DFT results

crystal & space group & theory & energy relative to wurtzite [meV/atom] \\
\hline
rock salt ZnO & Fm$\bar{3}$m, #225 & DFT-PBE & 144.8 \\